First-principles data

[hybrid DFT (HSE06)] VPt3 (space group P63/mmc): net magnetic moment = 0.3 μB/atom; vs observed: VPt3 (Cu3Au type, Pm-3m): saturation moment per atom 0.0253 μB (atomically ordered)
[DFT-PBEsol] YTiGe (space group I4/mmm): net magnetic moment = 0.4 μB/atom
[DFT-PBEsol] Fe2Co3(0001) surface (space group R-3m), t_film = 12.1 Å: net magnetic moment = 2.1 μB/atom
[hybrid DFT (HSE06)] Ni2Co8Pt (space group C2/m) (remark: doubtful: the run may have ended in a false, metastable or unconverged electronic or spin state): net magnetic moment = 1.6 μB/atom